PET-OMAD-S (machine-learned potential) gives strontium silver telluride (SrAg$_{2}$Te$_{2}$) (space group I4/mmm) (remark: without LO-TO splitting) a highest optical phonon frequency at Γ of 126 cm-1.